formula, space group, case, functional, remark, result
monoclinic FeIrPtNi, P2/m, -, r2SCAN, not the ground state, D(E) averaged from about 0.2 eV below to about 0.2 eV above E_F 0.661 states/eV per atom; average electron speed at the Fermi level 4.275 10⁵ m/s; spin polarisation near the Fermi level -40.41 %; max. atomic spin moment m_s 3.230 Bohr magnetons
Nb3CN2, P-6m2, -4.5% biaxial strain in the (0001) plane, revPBE, -, D(E) averaged from about 0.2 eV below to about 0.2 eV above E_F 0.361 states/eV per atom